Formula	Functional	Remark	Result
a-Si0.09Te0.62Se0.29	r²SCAN+rVV10	a learned potential made the glass	harmonic vibrational heat capacity per unit mass at 100 K 0.183 J g⁻¹ K⁻¹; harmonic vibrational heat capacity per unit mass at 150 K 0.206 J g⁻¹ K⁻¹; harmonic vibrational heat capacity per unit mass at 200 K 0.217 J g⁻¹ K⁻¹; harmonic vibrational heat capacity per unit mass at 250 K 0.224 J g⁻¹ K⁻¹; harmonic vibrational heat capacity per unit mass at 300 K 0.228 J g⁻¹ K⁻¹; harmonic vibrational heat capacity per unit mass at 400 K 0.232 J g⁻¹ K⁻¹
amorphous Al58Hf42 oxide	r²SCAN+rVV10	a learned potential made the glass	harmonic vibrational heat capacity per unit mass at 500 K 0.494 J g⁻¹ K⁻¹; harmonic vibrational heat capacity per unit mass at 600 K 0.515 J g⁻¹ K⁻¹
a-Hf0.56Si0.26La0.18O1.91	r²SCAN+rVV10	a learned potential made the glass	harmonic vibrational heat capacity per unit mass at 500 K 0.388 J g⁻¹ K⁻¹; harmonic vibrational heat capacity per unit mass at 600 K 0.403 J g⁻¹ K⁻¹
a-Hf0.74Sr0.26O1.74	r²SCAN+rVV10	a learned potential made the glass	harmonic vibrational heat capacity per unit mass at 500 K 0.338 J g⁻¹ K⁻¹; harmonic vibrational heat capacity per unit mass at 600 K 0.348 J g⁻¹ K⁻¹
amorphous Sb23Se77	r²SCAN+rVV10	a learned potential made the glass	harmonic vibrational heat capacity per unit mass at 500 K 0.277 J g⁻¹ K⁻¹; harmonic vibrational heat capacity per unit mass at 600 K 0.278 J g⁻¹ K⁻¹
a-Ge0.05Sb0.13Te0.76S0.06	r²SCAN+rVV10	a learned potential made the glass	harmonic vibrational heat capacity per unit mass at 500 K 0.209 J g⁻¹ K⁻¹; harmonic vibrational heat capacity per unit mass at 600 K 0.209 J g⁻¹ K⁻¹
a-Si0.69Ti0.13B0.11Al0.07O1.91	r²SCAN+rVV10	a learned potential made the glass	harmonic vibrational heat capacity per unit mass at 500 K 0.962 J g⁻¹ K⁻¹; harmonic vibrational heat capacity per unit mass at 600 K 1.02 J g⁻¹ K⁻¹
amorphous Sb33Ge32S35	r²SCAN+rVV10	a learned potential made the glass	harmonic vibrational heat capacity per unit mass at 100 K 0.215 J g⁻¹ K⁻¹; harmonic vibrational heat capacity per unit mass at 150 K 0.263 J g⁻¹ K⁻¹; harmonic vibrational heat capacity per unit mass at 200 K 0.289 J g⁻¹ K⁻¹; harmonic vibrational heat capacity per unit mass at 250 K 0.303 J g⁻¹ K⁻¹; harmonic vibrational heat capacity per unit mass at 300 K 0.312 J g⁻¹ K⁻¹; harmonic vibrational heat capacity per unit mass at 400 K 0.321 J g⁻¹ K⁻¹
a-Si–B–N (8 at.% Si, 60 at.% B and 32 at.% N, ρ = 2.116 g/cm³)	r²SCAN+rVV10	a learned potential made the glass	harmonic vibrational heat capacity per unit mass at 100 K 0.214 J g⁻¹ K⁻¹; harmonic vibrational heat capacity per unit mass at 150 K 0.403 J g⁻¹ K⁻¹; harmonic vibrational heat capacity per unit mass at 200 K 0.594 J g⁻¹ K⁻¹; harmonic vibrational heat capacity per unit mass at 250 K 0.770 J g⁻¹ K⁻¹; harmonic vibrational heat capacity per unit mass at 300 K 0.926 J g⁻¹ K⁻¹; harmonic vibrational heat capacity per unit mass at 400 K 1.17 J g⁻¹ K⁻¹
amorphous Co0.52Fe0.36B0.12 alloy	r2SCAN	a learned potential made the glass	harmonic vibrational heat capacity per unit mass at 500 K 0.458 J g⁻¹ K⁻¹; harmonic vibrational heat capacity per unit mass at 600 K 0.464 J g⁻¹ K⁻¹
amorphous Hf58Sr42 oxide	r²SCAN+rVV10	a learned potential made the glass	harmonic vibrational heat capacity per unit mass at 100 K 0.147 J g⁻¹ K⁻¹; harmonic vibrational heat capacity per unit mass at 150 K 0.209 J g⁻¹ K⁻¹; harmonic vibrational heat capacity per unit mass at 200 K 0.254 J g⁻¹ K⁻¹; harmonic vibrational heat capacity per unit mass at 250 K 0.287 J g⁻¹ K⁻¹; harmonic vibrational heat capacity per unit mass at 300 K 0.310 J g⁻¹ K⁻¹; harmonic vibrational heat capacity per unit mass at 400 K 0.339 J g⁻¹ K⁻¹
a-As0.05Sb0.6Se0.35	r²SCAN+rVV10	a learned potential made the glass	harmonic vibrational heat capacity per unit mass at 100 K 0.190 J g⁻¹ K⁻¹; harmonic vibrational heat capacity per unit mass at 150 K 0.214 J g⁻¹ K⁻¹; harmonic vibrational heat capacity per unit mass at 200 K 0.224 J g⁻¹ K⁻¹; harmonic vibrational heat capacity per unit mass at 250 K 0.229 J g⁻¹ K⁻¹; harmonic vibrational heat capacity per unit mass at 300 K 0.232 J g⁻¹ K⁻¹; harmonic vibrational heat capacity per unit mass at 400 K 0.235 J g⁻¹ K⁻¹